Within HSE06 ΔSCF on r2SCAN geometries, an In atom (with a share of the trapped electrons; neighbours O at 2.10, 2.16, 2.18 and 2.20 Å; nearest metal Zn at 3.10 Å; 1.94 Å from the defect) at an O vacancy (charge 0; the missing O was bonded to 3 In and 1 Zn; nearest metals Zn at 1.9 Å, In at 1.9 Å, In at 2.1 Å, In at 2.3 Å and Ga at 3.3 Å) in amorphous In-Ga-Zn oxide (In:Ga:Zn = 2:1:3) (remark: not checked against measurements; a learned potential made the glass) is found to have a core-level In 3d binding-energy shift (relative to its element's mean in the defect-free film) of -0.38 eV. Within HSE06 ΔSCF on r2SCAN geometries, an In atom (neighbours O at 2.10, 2.12, 2.16, 2.17, 2.18 and 2.37 Å; nearest metal Zn at 3.14 Å) in amorphous In-Zn oxide (In:Zn = 5:1) (defect-free, quenched sample 6) (remark: not checked against measurements; a learned potential made the glass) is found to have a core-level In 3d binding-energy shift (relative to its element's mean in the defect-free film) of -0.39 eV. Within HSE06 ΔSCF on r2SCAN geometries, an In atom (with a share of the trapped electrons; neighbours O at 2.12, 2.16, 2.31 and 2.39 Å; nearest metal Zn at 3.13 Å; 1.86 Å from the defect) at an O vacancy (charge 0; the missing O was bonded to 4 In; nearest metals In at 1.9 Å, In at 2.3 Å, In at 2.6 Å, In at 2.6 Å and In at 2.8 Å) in In-Ga-Zn oxide (amorphous, 3:1:1 metal atomic ratio) (remark: not checked against measurements; a learned potential made the glass; it may ionize in a larger cell) is found to have a core-level In 3d binding-energy shift (relative to its element's mean in the defect-free film) of -0.69 eV.